First-principles data

Formula  Space group  expt.  Theory  Remark  Formation energy [eV per atom]
WCu  R-3m  -  PBE  -  0.41
SnCdZn4O6  R3  -  LDA  -  -1.55
xenotime YPO4  I41/amd  -  LDA  -  -3.36
Sn3ZrSe8  P-3m1  -  PBE  doubtful: it includes the strain energy of another functional's geometry  -0.58
YSc4N5  R-3m  -  PBEsol  -  -2.02
NaZnAs  P4/nmm  -  PBE  doubtful: it includes the strain energy of another functional's geometry  -0.41
Ni2AgSn  Fm-3m  -  r²SCAN  -  0.01
ZnSnPAs  Pmm2  -  revPBE+D3(BJ)  -  -0.11
Hf3Te4  R-3m  -  r²SCAN  doubtful: it includes the strain energy of another functional's geometry  -0.61
K2PdF4  P4/mmm  -  TPSS  doubtful: it includes the strain energy of another functional's geometry  -2.15
ZrWC  P3m1  -  PBEsol  -  -0.39
HfV2Nb2N5  R3m  -  r²SCAN  -  -1.30
Sr2TiTaO6  I4/m  -  r²SCAN  doubtful: it includes the strain energy of another functional's geometry  -3.38
GeS  F-43m  GeS (Pnma): formation enthalpy -69 kJ/mol, or -0.358 eV/atom (298 K)  LDA  -  0.03
ordered Ta0.25Nb0.75O2  Cmmm  -  PBEsol  -  -2.62
Al2S3  Cc  Al2S3 (P61): formation enthalpy -724 kJ/mol, or -1.501 eV/atom (single crystal, 298 K)  vdW-DF-cx  doubtful: it includes the strain energy of another functional's geometry  -1.19
RuBiO3  Pm-3m  -  LDA  doubtful: it includes the strain energy of another functional's geometry  -1.00
In8Te3Se3S2  P3m1  -  PBE+D3(BJ)  -  -0.41
YGaSb2  C222_1  -  PBEsol  -  -0.65
MgZn5O6  R3  -  r²SCAN  doubtful: it includes the strain energy of another functional's geometry  -1.87
PbGeCO  P3m1  -  rev-vdW-DF2  -  -0.09
MgCdW2O6  Pmn2_1  -  SCAN  doubtful: it includes the strain energy of another functional's geometry  -1.88
WCoAl2  P4/mmm  -  PBEsol  -  -0.25
InP2N3  Cm  -  PBE  -  -0.17